* clean Ge(001)-2x1 with its in-plane lattice constant changed by −3.0%, neutral S atom on Ge's site, slab model with a 1.20 nm² lateral cell: rev-vdW-DF2//r2SCAN+rVV10 (remark: r2SCAN+rVV10 missed its lab check; includes a rearrangement of the surface; the dopant has lost some of that site's bonds) segregation energy from the ninth atomic layer to the third atomic layer (between the dimer rows) (negative if favourable) -0.58 eV, segregation energy from the ninth atomic layer to the fourth atomic layer (under a dimer row) (negative if favourable) -0.98 eV
* clean Si(001)-(2×1) surface with As as the topmost atomic layer, neutral N atom on Si's site, slab model with a 2.36 nm² lateral cell: r2SCAN+rVV10 (remark: this method missed its lab check; includes a rearrangement of the surface; the dopant has lost some of that site's bonds) segregation energy from the ninth atomic layer to the third atomic layer (between the dimer rows) (negative if favourable) 0.29 eV
* clean Si(001)-2×1 capped by two atomic layers of Ge, neutral S atom on Si's site, slab model with a 2.36 nm² lateral cell: HSE06-D3(BJ)//r2SCAN+rVV10 (remark: r2SCAN+rVV10 missed its lab check; its electronic state is in doubt; may include the trapping of the dopant's carrier) segregation energy from the ninth atomic layer to the third atomic layer (between the dimer rows) (negative if favourable) -0.64 eV, segregation energy from the ninth atomic layer to the third atomic layer (under a dimer row) (negative if favourable) -1.51 eV, segregation energy from the ninth atomic layer to the fourth atomic layer (between the dimer rows) (negative if favourable) -0.23 eV